Simulation summary

Q: What does PBE give for PbMgTa2N4 (I-4m2)?
A: The formation energy is -0.23 eV per atom.

Task: estimate the PBE result for Zn2TiGeO6 (R3).
Answer: formation energy -1.90 eV per atom

Task: estimate the r2SCAN result for Zn2Bi (I41/amd) (remark: doubtful: it includes the strain energy of another functional's geometry).
Answer: formation energy 0.26 eV per atom

Q: What does MACE-MPA-0 (machine-learned potential) give for ordered Ba0.5Sr0.5Sn0.75Si1.25 (Cm)?
A: The formation energy is -0.37 eV per atom.

Q: What does SevenNet-0+D3(BJ) (machine-learned potential) give for PbBi2ZrO6 (R3) (ordering with R3 symmetry, 20% of pairs unlike)?
A: The formation energy is -1.85 eV per atom.

Task: estimate the PBEsol result for NbVO5 (Pmn21) (remark: doubtful: it includes the strain energy of another functional's geometry).
Answer: formation energy -2.52 eV per atom

Task: estimate the WC result for In2GaP2Sb (P3m1).
Answer: formation energy -0.09 eV per atom

Q: What does PBE+U give for KMnPtF5 (Imma)?
A: The formation energy is -2.40 eV per atom.

Task: estimate the PBE result for InGa2As2Sb (P3m1).
Answer: formation energy -0.19 eV per atom

Q: What does LAK give for Ti2NbTa2C5 (Imm2)?
A: The formation energy is -0.79 eV per atom.

Q: What does PBE give for A15 Mo3Pt (Pm-3n)?
A: The formation energy is -0.11 eV per atom.

Task: estimate the r2SCAN result for ordered Zr0.25Hf0.75O2 (Immm).
Answer: formation energy -3.85 eV per atom